When Gd3CeO4 (Amm2) (at 15 GPa) is calculated with DFT-PBE, the density of states at the Fermi level is 0.781 states/eV per atom, the spin polarisation near the Fermi level is -22.12 % and the largest spin moment on one atom is 6.795 μB.
We ran LDA+SOC on TiTa (Cmmm) and found that its density of states at the Fermi level is 1.819 states/eV per atom and its mean Fermi velocity is 3.344 10⁵ m/s.
When Ni6BGa2 (P-62m) is calculated with rVV10, the density of states at the Fermi level is 0.670 states/eV per atom.
We ran revPBE on rock-salt HfC (Fm-3m) and found that its density of states at the Fermi level is 0.147 states/eV per atom.
When bcc In is calculated with DFT-PBE, the density of states at the Fermi level is 0.506 states/eV per atom.
When TlInNP (R3m) is calculated with DFT-PBEsol, the density of states at the Fermi level is 0.194 states/eV per atom.
When NbVN2 (P-6m2, No. 187) (+3% biaxial strain in the (11-20) plane, other dimensions held) is calculated with DFT-PBE, the density of states at the Fermi level is 0.315 states/eV per atom, the mean Fermi velocity is 2.826 10⁵ m/s, the energy relative to the unstrained cell is 38.36 meV/atom and the mean in-plane stress, positive in tension is 19.89 GPa.
When Rh2PtRu3 (P3m1, No. 156) (-3% biaxial strain in the (0001) plane) is calculated with SCAN, the density of states at the Fermi level is 1.088 states/eV per atom.
We ran DFT (LDA) on TaSiC2 (P-4m2, No. 115) (on the lattice of VSiC2) and found that its density of states at the Fermi level is 0.487 states/eV per atom and its mean Fermi velocity is 4.387 10⁵ m/s.
When monoclinic NbTe2 (C2/m) is calculated with PBE+D3(BJ), the density of states at the Fermi level is 0.425 states/eV per atom and the energy relative to the octahedral (1T) structure is -45.33 meV/atom.
When MoNbS4 (P-6m2, No. 187) (+3% biaxial strain in the (0001) plane) is calculated with PBE+D3(BJ), the density of states at the Fermi level is 0.484 states/eV per atom, the energy relative to the unstrained cell is 24.94 meV/atom and the mean in-plane stress, positive in tension is 7.013 GPa.
We ran DFT-PBE on AlGaC (F-43m, No. 216) and found that its density of states at the Fermi level is 0.300 states/eV per atom and its mean Fermi velocity is 10.17 10⁵ m/s.